{"formula": "Ba2Ca2BiPO", "sg": "#107", "xc": "HSE06 with spin–orbit coupling", "S (undoped, 300 K) [μV K⁻¹]": -25}
{"formula": "Al0.8125Ga0.1875N/In0.3125Al0.4375Ga0.25N on GaN(0001)", "xc": "HSE06 with spin–orbit coupling", "remark": "this method failed a lab check: barrier for holes", "valence band lineup (Al0.8125Ga0.1875N measured from In0.3125Al0.4375Ga0.25N) [eV]": -0.434}